Simulation summary

formula	space group	method	remark	magnetic moment [Bohr magnetons per atom]
GaAl2GeO5N	Cm	HSE06	-	0.00
Ni6O7	P-1	r2SCAN+U	-	0.00
Sr8LaY7Te4S12	R3m	PBEsol	-	0.00
ZrNb2Pb	P42/mmc	r²SCAN	-	0.00
MgAl8NO13F3	P-1	r2SCAN+rVV10	the magnetic order is undecided	0.03
Mn2FeO3	P2	r2SCAN+U	-	0.00
Ac2CuSbTe5	Pnma	r²SCAN	-	0.00
NaPt2S3	R-3m	optB86b-vdW	-	0.00
KCuO	Cmcm	r²SCAN	-	0.00
PaSiTe	I4/mmm	r2SCAN+rVV10	-	0.00
L21 Pd2ZrIn	-	r²SCAN	-	0.00
wurtzite AlSb	P63mc	HSE06	-	0.00
K2Li2Ba4Ag4Po3Te9	Pmm2	PBEsol	-	0.00
Cu2Ag6Zn3Si2	Cmmm	r²SCAN	-	0.00
Sc2RuSn	F-43m	r²SCAN	-	0.00
TiSeO4	Pna21	r2SCAN+rVV10	-	0.00
Ti2PN	P63/mmc	r²SCAN	-	0.00
Ti3O2N2	Cmmm	r²SCAN	-	0.00
Zn3CoTe4	P-43m	r2SCAN+rVV10	-	0.00
Mg5TaN4	P2/c	PBEsol	-	0.00
AgScHfO4	Pnma	r²SCAN	-	0.00
Ba2GeP4	I-42d	r²SCAN	-	0.00
Sc3ZrRh4SbTe3	P-42m	r2SCAN+rVV10	-	0.00
LaFe6Pd2TlSb24	P2	PBEsol	-	0.00